Calculated properties

Sr3YMoO6 (R-3c)
functional: r²SCAN
calculated VBM–CBM gap: 1.30 eV

VMn3 (Immm)
functional: r²SCAN
formation energy per atom: -0.10 eV atom⁻¹